HSE06 on r2SCAN geometries run on Se-doped AlN (P63mc, 6.25% of N sites substituted, 3.0×10²¹ cm⁻³), non-SOC calculation, ordered array of neutral impurities, host at its undoped r2SCAN lattice constants (remark: not checked against measurements; the structure may be peculiar to so small a cell) finished: magnetic moment per dopant = 1 μB, magnetic moment on Se = 0.00 μB, magnetic moment on Se's neighbors = 0.23 μB
HSE06 on r2SCAN geometries run on AlAs (F-43m) with 6.25% of the Al atoms replaced by C (1.4×10²¹ cm⁻³), non-SOC calculation, ordered array of neutral impurities, host at its undoped r2SCAN lattice constants (remark: not checked against measurements) finished: magnetic moment per dopant = 0.86 μB, magnetic moment on C = 0.10 μB, magnetic moment on C's neighbors = 0.17 μB
r2SCAN run on monoclinic β polymorph of Ga₂O₃ (C2/m) with Ga-site Re doping (site fraction 4.17%, dopant density 1.6×10²¹/cm³), neutral dopants periodically arranged on Cs sites with 6-fold oxygen coordination, undoped lattice constants from r2SCAN, SOC omitted (remark: not checked against measurements; dopant states pin the Fermi level, so the carrier count is an estimate) finished: magnetic moment per dopant = 2.2 μB, magnetic moment on Re = 1.80 μB, magnetic moment on Re's neighbors = 0.16 μB
HSE06 on r2SCAN geometries run on Ti_Ga-doped α-Ga₂O₃ (R-3c) at 3.12% Ga-site occupancy (1.3×10^21 cm^-3), periodic array of neutral dopants, undoped r2SCAN lattice, site symmetry 1, no SOC (remark: not checked against measurements; another form is close in energy, and other methods may prefer it) finished: magnetic moment per dopant = 1 μB, magnetic moment on Ti = 0.88 μB, magnetic moment on Ti's neighbors = -0.01 μB
LAK on r2SCAN+rVV10 geometries run on 2H-WS2 (P63/mmc) with I on 1% of the S sites (3.7×10²⁰ cm⁻³), bulk layered crystal, periodic array of neutral dopants, at the undoped r2SCAN+rVV10 lattice, no spin-orbit coupling (remark: not checked against measurements; its carriers are neither clearly free nor bound) finished: magnetic moment per dopant = 0.68 μB, magnetic moment on I = 0.03 μB, magnetic moment on I's neighbors = 0.41 μB
TASK on r2SCAN geometries run on F-43m GaAs host with hafnium incorporated at 1.56% of the gallium lattice positions (3.4×10²⁰ cm⁻³), non-SOC calculation, ordered array of neutral impurities, host at its undoped r2SCAN lattice constants (remark: not checked against measurements) finished: magnetic moment per dopant = 0.98 μB, magnetic moment on Hf = 0.56 μB, magnetic moment on Hf's neighbors = -0.09 μB
r2SCAN run on cubic diamond (Fd-3m) with 1.56% substitution of C by Al (dopant density 2.8×10²¹ cm⁻³), non-SOC calculation, ordered array of neutral impurities, host at its undoped r2SCAN lattice constants (remark: not checked against measurements; its carriers are neither clearly free nor bound) finished: magnetic moment per dopant = 0.21 μB, magnetic moment on Al = 0.02 μB, magnetic moment on Al's neighbors = 0.07 μB
HSE06 on r2SCAN geometries run on F-43m SiGe host with manganese incorporated at 3.12% of the germanium lattice positions (7.3×10²⁰ cm⁻³), ordered-alloy model without spin-orbit coupling, periodic arrangement of neutral dopant atoms, undoped bulk r2SCAN cell dimensions (remark: not checked against measurements) finished: magnetic moment per dopant = 3 μB, magnetic moment on Mn = 3.88 μB, magnetic moment on Mn's neighbors = -0.40 μB
LAK on r2SCAN+rVV10 geometries run on HfS2 (P-3m1) with Ta on 4.17% of the Hf sites (6.2×10²⁰ cm⁻³), bulk layered crystal, periodic array of neutral dopants, at the undoped r2SCAN+rVV10 lattice, site symmetry -3m, no spin-orbit coupling (remark: not checked against measurements; another form is close in energy, and other methods may prefer it) finished: magnetic moment per dopant = 1 μB, magnetic moment on Ta = 0.48 μB, magnetic moment on Ta's neighbors = -0.01 μB
HSE06 on r2SCAN geometries run on α-Ga2O3 (R-3c) with W on 3.12% of the Ga sites (1.3×10²¹ cm⁻³), periodic array of neutral dopants, at the undoped r2SCAN lattice, site symmetry 3, no spin-orbit coupling (remark: not checked against measurements) finished: magnetic moment per dopant = 3 μB, magnetic moment on W = 2.31 μB, magnetic moment on W's neighbors = 0.10 μB
LAK on r2SCAN geometries run on bulk SnO₂ (P42/mnm) in which V substitutes for 4.17 mol% of the Sn (dopant density 1.1×10²¹ cm⁻³), non-SOC calculation, ordered array of neutral impurities, host at its undoped r2SCAN lattice constants (remark: not checked against measurements) finished: magnetic moment per dopant = 1 μB, magnetic moment on V = 1.02 μB, magnetic moment on V's neighbors = -0.11 μB
LAK on r2SCAN+rVV10 geometries run on HfS2 (P-3m1) with P on 1.04% of the S sites (3.1×10²⁰ cm⁻³), bulk layered compound, periodic impurities in the neutral charge state, lattice vectors from r2SCAN+rVV10 before doping, SOC off (remark: not checked against measurements) finished: magnetic moment per dopant = 1 μB, magnetic moment on P = 0.33 μB, magnetic moment on P's neighbors = 0.02 μB
TASK on r2SCAN geometries run on Sn-doped GaN (P63mc, 6.25% of N sites substituted, 2.7×10²¹ cm⁻³), non-SOC calculation, ordered array of neutral impurities, host at its undoped r2SCAN lattice constants (remark: not checked against measurements) finished: magnetic moment per dopant = 0.54 μB, magnetic moment on Sn = 0.17 μB, magnetic moment on Sn's neighbors = 0.09 μB
LAK on r2SCAN geometries run on Zn2SnO4 (P4122) with Mo on 25% of the Sn sites (3.1×10²¹ cm⁻³), periodic array of neutral dopants, at the undoped r2SCAN lattice, no spin-orbit coupling (remark: not checked against measurements) finished: magnetic moment per dopant = 2 μB, magnetic moment on Mo = 1.71 μB, magnetic moment on Mo's neighbors = 0.08 μB
HSE06 on r2SCAN geometries run on bulk SnO₂ (P42/mnm) in which Mn substitutes for 4.17 mol% of the Sn (dopant density 1.1×10²¹ cm⁻³), non-SOC calculation, ordered array of neutral impurities, host at its undoped r2SCAN lattice constants (remark: not checked against measurements) finished: magnetic moment per dopant = 3 μB, magnetic moment on Mn = 3.06 μB, magnetic moment on Mn's neighbors = -0.14 μB
r2SCAN run on R3m InGaZnO₄ with 11.1% of the In atoms replaced by V (1.4×10²¹ cm⁻³), Ga/Zn layer-ordered crystal, periodic neutral dopants on Cs sites, pristine r2SCAN cell, no SOC (remark: not checked against measurements; another form is close in energy, and other methods may prefer it; the relaxation didn't fully converge) finished: magnetic moment per dopant = 2 μB, magnetic moment on V = 1.87 μB, magnetic moment on V's neighbors = -0.06 μB